{"formula": "tetragonal H4NBr", "case": "nanosheet, 2-layer", "xc": "mBEEF", "average electron effective mass [m_e]": 0.47}
{"formula": "monoclinic Pt3Si", "case": "arsenic incorporated on the silicon sublattice, 1 out of 8", "xc": "GGA-PBEsol", "substitution energy [eV]": 1.89}
{"formula": "UWC2(100) slab", "sg": "Pnma, orthorhombic", "case": "11.2 Å thick film", "xc": "r²SCAN", "density of electronic states g(E) within roughly 0.2 eV on either side of the Fermi level [states/eV per atom]": 1.030}
{"formula": "Ru4Ag2CuNi5", "sg": "Cm", "xc": "r²SCAN", "remark": "doubtful: it includes the strain energy of another functional's geometry", "ΔH_f [eV per atom]": 0.39}
{"formula": "GaSb(0001) slab", "sg": "R-3m, rhombohedral", "case": "14.2 Å thick film", "xc": "HSE12s", "electron work function [eV]": 5.03, "lab value": "GaSb (zincblende, F-43m): work function 4.76 eV"}
{"formula": "Pb5SSe2Te2", "sg": "Imm2, orthorhombic", "xc": "LDA", "hole effective mass m_h* harmonically averaged over directions [m_e]": 0.118}
{"formula": "LaAuCuGa2", "sg": "P4/nmm, tetragonal", "xc": "optB88-vdW", "remark": "doubtful: it includes the strain energy of another functional's geometry", "ΔH_f [eV per atom]": -0.53}
{"formula": "Bi8Te3", "sg": "R-3m, rhombohedral", "xc": "SCAN+rVV10", "ΔH_f [eV per atom]": -0.07}
{"formula": "FeRhCoGa(110) slab", "sg": "F-43m, cubic", "case": "4.1 Å thick film", "xc": "r²SCAN", "density of electronic states g(E) within roughly 0.2 eV on either side of the Fermi level [states/eV per atom]": 0.626, "highest spin moment of any atom [Bohr magnetons]": 3.274}
{"formula": "Hf3Fe2In(110) slab", "sg": "P4/mmm, tetragonal", "case": "12.9 Å thick film", "xc": "GGA-PBEsol", "calculated band gap [eV]": 0.00}
{"formula": "BiSb3S3Te3", "case": "Sn substituting for Bi in a sheet, 1 in 4", "xc": "r²SCAN", "remark": "doubtful: this method may have relaxed the cell to another structure than the given one", "VBM depth below vacuum [eV]": 5.23}
{"formula": "Nb3W2", "sg": "C2/m", "xc": "r²SCAN", "theoretical density [g/cm³]": 12.63, "avg. NN distance r_NN [Å]": 2.773, "a [Å]": 13.39, "b lattice parameter [Å]": 4.555, "c-axis length [Å]": 5.635, "β (conventional cell) [°]": 98.53}
{"formula": "Cu2GeO3", "sg": "Cc", "case": "(010) surface, 5.3 Å film", "xc": "r²SCAN", "calculated band gap [eV]": 1.45}
{"formula": "Cd9Se3Te5S", "sg": "P31m, trigonal", "case": "close dopant pair", "xc": "Stillinger-Weber (force field)", "pair interaction energy E_int (negative values indicate attraction) [eV]": 0.103}
{"formula": "CoNi5Zn6(010) slab", "sg": "Cmmm, orthorhombic", "case": "17.4 Å thick film", "xc": "r²SCAN", "surface formation energy [J m⁻²]": 1.78}
{"formula": "SrTl2SnCl6", "sg": "R3, rhombohedral", "case": "bromine incorporated on the chlorine sublattice (site 2 of 2), 1 out of 18", "xc": "GGA-PBEsol", "substitution energy [eV]": 0.29}